GGA-PBE predicts that tetragonal Al2ScYN4 [P4mm, #99] (remark: doubtful: it includes the strain energy of another functional's geometry) has a heat of formation of -1.51 eV per atom. r²SCAN gives hexagonal Nb2TiCN2 [P-6m2, #187] a heat of formation of -1.06 eV per atom. LDA predicts that tetragonal Al3NiPtCo [P4mm, #99] (remark: doubtful: it includes the strain energy of another functional's geometry) has a heat of formation of -0.76 eV per atom. GGA-PBE predicts that hexagonal MoVN2 [P-6m2, #187] has a heat of formation of -0.75 eV per atom. r²SCAN predicts that hexagonal MoNbN2 [P6_3/mmc, #194] has a heat of formation of -0.89 eV per atom. GGA-PBEsol predicts that cubic ordered BaSe0.25S0.75 [Pm-3m, #221] has a heat of formation of -2.11 eV per atom. PET-OMAD-S (machine-learned potential) predicts that cubic PdMgLiSb [F-43m, #216] has a heat of formation of -0.60 eV per atom. r²SCAN gives hexagonal ScLaO3 [P-6m2, #187] (remark: doubtful: it includes the strain energy of another functional's geometry) a heat of formation of -3.43 eV per atom. PET-MAD-S 1.6 (machine-learned potential) predicts that trigonal WHfSi [P3m1, #156] has a heat of formation of 0.05 eV per atom. LDA gives cubic MoBeO4 [F-43m, #216] a heat of formation of -2.50 eV per atom. GGA-PBE predicts that orthorhombic Ga3NP2 [Imm2, #44] (remark: doubtful: it includes the strain energy of another functional's geometry) has a heat of formation of -0.32 eV per atom. WC gives Ca2PI [R-3m] (remark: doubtful: it includes the strain energy of another functional's geometry) a heat of formation of -1.53 eV per atom. PET-OMat-S+D3(BJ) (machine-learned potential) predicts that tetragonal GaYN2 [P-4m2, #115] has a heat of formation of -0.95 eV per atom. GGA-PBEsol gives tetragonal WTaZr2N2 [P4mm, #99] a heat of formation of -0.57 eV per atom. GGA-PBE predicts that ScInN2 [P-4m2] (remark: doubtful: it includes the strain energy of another functional's geometry) has a heat of formation of -0.73 eV per atom. GGA-PBEsol predicts that rhombohedral ordered AlP0.75Sb0.25 [R3m, #160] has a heat of formation of -0.40 eV per atom.